Simulation summary

PBE predicts that SiGe [Pmma] (remark: doubtful: the gap is so narrow that the bands may be inverted) has a conduction-band effective mass of 0.10 mₑ.

r²SCAN predicts that CSi3 [P3m1] (-0.5% biaxial strain in the (0001) plane) has a DOS near EF (about ±0.2 eV) of 0.154 states/eV per atom, an E_strain of 0.422 meV atom⁻¹ and a mean in-plane normal stress in the tension-positive convention of -1.026 GPa.

LDA gives an atomically thin sheet of ordered ReS1.5Se0.5 a DOS near EF (about ±0.2 eV) of 0.241 states/eV per atom.

PBE gives Li2ScTaS4 [P2/m] (+3% uniaxial strain along [010]) a V/N of 17.2 Å³/atom.